NbWCN (Pmm2) by AM05 → density of states within about 0.4 eV of the Fermi level 0.155 states/eV per atom
NiV2 (Fm-3m) by LAK → density of states within about 0.4 eV of the Fermi level 1.594 states/eV per atom
TiNiCo2Si2 (Pmc2_1), superlattice with 1/1 periodicity by GGA-PBE → density of states within about 0.4 eV of the Fermi level 0.755 states/eV per atom
α-calcium metal by RPBE → density of states within about 0.4 eV of the Fermi level 1.109 states/eV per atom, Drude plasma energy (mean over directions) 4.812 eV, resistivity times mean free path, ρλ (mean over directions) 11.66 10⁻¹⁶ Ω m²
Rh (elemental rhodium) by rSCAN → density of states within about 0.4 eV of the Fermi level 1.293 states/eV per atom
HfTiN2 (C2/m) by DFT-LDA → density of states within about 0.4 eV of the Fermi level 0.375 states/eV per atom
TiTa2VC2 (Pm) by optB88-vdW → density of states within about 0.4 eV of the Fermi level 0.463 states/eV per atom
AgLi2Bi (Fm-3m) by AM05 (remark: doubtful: the cell's symmetry or starting geometry may have kept it from a lower structure) → density of states within about 0.4 eV of the Fermi level 0.269 states/eV per atom
LiAg3 (P6_3/mmc) by WC → density of states within about 0.4 eV of the Fermi level 0.288 states/eV per atom
Ir (iridium) by RPBE (remark: doubtful) → density of states within about 0.4 eV of the Fermi level 1.027 states/eV per atom
PdNiSeTe (P3m1) by PBE+D2 → density of states within about 0.4 eV of the Fermi level 0.623 states/eV per atom
MnFe3Pt2Ni2 (Amm2) by LAK → density of states within about 0.4 eV of the Fermi level 0.508 states/eV per atom, spin polarisation near the Fermi level -50.70 %, largest spin moment on one atom 3.765 μB